DFT results

compound  space group  system  functional  remark  result  measured
CaO (calcia)  Pm-3m  -  PBEsol  -  directional harmonic mean hole mass ⟨1/mh*⟩⁻¹ 0.698 m₀  -
RbK4CuBi2  R-3m  -  rSCAN  -  directional harmonic mean hole mass ⟨1/mh*⟩⁻¹ 0.764 m₀  -
MgZn5Se2Te4  P3m1  -2.4% biaxial strain in the (0001) plane  PBEsol  -  directional harmonic mean hole mass ⟨1/mh*⟩⁻¹ 0.285 m₀; energy difference ΔE with respect to the unstrained lattice 10.40 meV/atom; average in-plane stress (tensile positive) -2.598 GPa  -
C6H9N3S2  P21  -  optB88-vdW  doubtful  directional harmonic mean hole mass ⟨1/mh*⟩⁻¹ 3.316 m₀  -
AtBr2Cl  Cmc21  -  LDA  doubtful: it relaxed to a cell whose proportions differ from the given one's by over 8%  directional harmonic mean hole mass ⟨1/mh*⟩⁻¹ 1.169 m₀  -
t-elemental selenium  -  +3% uniaxial strain along [11-20]  rev-vdW-DF2  -  directional harmonic mean hole mass ⟨1/mh*⟩⁻¹ 0.278 m₀; energy difference ΔE with respect to the unstrained lattice 1.129 meV/atom; uniaxial stress (tension positive) 0.503 GPa  unstrained Se (trigonal, P3121): hole mass = 1.4 m_e (density-of-states)
CsVN2  Fd-3m  -  SG4  doubtful  directional harmonic mean hole mass ⟨1/mh*⟩⁻¹ 0.256 m₀  -
N (elemental nitrogen)  Immm  at 1.5 GPa  vdW-DF-cx  doubtful  directional harmonic mean hole mass ⟨1/mh*⟩⁻¹ 3.958 m₀  -